| compound | case | theory | distance between neighboring atomic planes at the interface of layers 1 and 2 from the bottom [angstrom] | distance between neighboring atomic planes at the interface of layers 2 and 3 from the bottom [angstrom] | distance between neighboring atomic planes at the interface of layers 3 and 4 from the bottom [angstrom] | distance between neighboring atomic planes at the interface of layers 4 and 5 from the bottom [angstrom] | distance between neighboring atomic planes at the interface of layers 5 and 6 from the bottom [angstrom] |
|---|---|---|---|---|---|---|---|
| 6L WS2 stack with AbA BcB CaC BcB CaC AbA stacking | sites lettered from the bottom, anions in capitals | r2SCAN+rVV10 | 3.131 | 3.119 | 3.118 | 3.120 | 3.131 |